Within DFT (LDA), Cd4MgO7Zn2 (Imm2) is found to have a mixing energy relative to MgZn6O7 and MgCd6O7 in the Imm2 structure of 9.175 meV per atom.